K2NiF4-type dicalcium silicate (space group I4/mmm), +3% (100) biaxial strain, out-of-plane dimension fixed by rigid-ion Morse (force field) -> elastic strain energy 21.83 meV per atom, mean in-plane stress (negative in compression) 9.740 GPa
magnesium telluride (space group R3̄m), -0.5% isotropic strain within the (0001) plane by rev-vdW-DF2 -> elastic strain energy 0.382 meV per atom, mean in-plane stress (negative in compression) -0.375 GPa